- aqueous H₂O₂ with HCl oxidizing the Ge-Ge bond of the germanium model cluster GeH(GeH₃)₂-GeH₃, 3 further explicit waters, etchant at 1 mol/L, its parts already together, one-step oxidation: ωB97M-V/C-PCM//B3LYP-D4 (remark: this method missed its lab check; probably too high, as this functional overestimates saddles with a long O-O bond) Gibbs energy of the transition state relative to the separated reactants (2 Ge-O bonds form, Ge-Ge breaks, O-O breaks and H transfer, 25 °C) 157.0 kJ/mol
- the aqueous cleavage of the Ti-N bond of TiF3-NHTi(OH)3 (a cluster model of the oxidised surface of a nitride of Ti) by OH⁻, 3 further explicit waters, etchant at 1 mol/L, hydrolysis: LC-ωPBE-D3(BJ)/SMD//B3LYP-D4 (remark: this method missed its lab check; no saddle was found, so a constrained structure stands in for it; includes the metal's uptake of water; the metal may hold too few waters; forms with a further bridge, which can be much lower, were left out) Gibbs energy of the transition state relative to the separated reactants (Ti-N breaks, 25 °C) -112.6 kJ/mol
- aqueous cleavage of the Ge-O bond of Ge(GeH3)3-OGeH3 (a cluster model of germanium's native oxide) by H2O2 (keeping its O-O bond), 3 further explicit waters, etchant at 1 mol/L, direct path with no adduct: r2SCAN-D4/SMD//B3LYP-D4 (remark: this method missed its lab check; no saddle was found, so a constrained structure stands in for it) Gibbs energy of the transition state relative to the separated reactants (Ge-O forms and Ge-O breaks, 25 °C) 105.7 kJ/mol
- Ta-O bond-breaking step in wet etching of Ta₂O₅ (modeled by the TaO(OH)₂-OTaO(OH)₂ cluster) by liquid water, 2 further explicit waters, in pure water, hydrolysis: r2SCAN-D4/SMD//B3LYP-D4 (remark: this method missed its lab check; in ωB97M-V/SMD it lies below a neighboring minimum, so is no barrier from that side; includes the metal's uptake of water; the metal may hold too few waters; forms with a further bridge, which can be much lower, were left out) Gibbs energy of the transition state relative to the separated reactants (Ta-O breaks, 25 °C) -23.6 kJ/mol
- Nb–N bond breaking by OH⁻(aq) in the NbO(OH)₂-NHNbO(OH)₂ cluster model of an oxidized Nb nitride surface, 3 further explicit waters, etchant at 1 mol/L, hydrolysis: ωB97M-V/SMD//B3LYP-D4 (remark: this method missed its lab check; includes the metal's uptake of water; the metal may hold too few waters; forms with a further bridge, which can be much lower, were left out) Gibbs energy of the transition state relative to the separated reactants (Nb-N breaks, 25 °C) -97.2 kJ/mol, Gibbs energy of the product complex relative to the separated reactants (25 °C) -165.1 kJ/mol
- OH⁻ attack on Si(SiH₃)₃–Br (molecular model of silicon after a halogen etch) in water with rupture of the Si–Br bond, 2 further explicit waters, etchant at 1 mol/L, direct path with no adduct: r2SCAN-D4/SMD//B3LYP-D4 (remark: this method missed its lab check; no saddle was found, so a constrained structure stands in for it) Gibbs energy of the transition state relative to the separated reactants (Si-O forms and Si-Br breaks, 25 °C) 33.7 kJ/mol
- the aqueous cleavage of the Zr-O bond of Zr(OSiH3)2(OH)-OSiH3 (a cluster model of a silicate of Zr) by OH⁻, 3 further explicit waters, etchant at 1 mol/L, hydrolysis: r2SCAN-D4/SMD//B3LYP-D4 (remark: this method missed its lab check; the vibrations don't confirm a saddle; includes the metal's uptake of water; the metal may hold too few waters; forms with a further bridge, which can be much lower, were left out) Gibbs energy of the transition state relative to the separated reactants (Zr-O breaks, 25 °C) -14.1 kJ/mol
- OH⁻-induced splitting of TaO(OH)₂-OTaO(OH)₂ (Ta₂O₅ model cluster) at its Ta–O bond under aqueous conditions, no further explicit waters, etchant at 1 mol/L, hydrolysis: PBE0-D3(BJ)/SMD//B3LYP-D4 (remark: this method missed its lab check; in ωB97M-V/SMD it lies below a neighboring minimum, so is no barrier from that side; includes the metal's uptake of water; the metal may hold too few waters; with so few waters the separated reactants lie too high, so the etchant seems too reactive; forms with a further bridge, which can be much lower, were left out) Gibbs energy of the transition state relative to the separated reactants (Ta-O breaks, 25 °C) -59.0 kJ/mol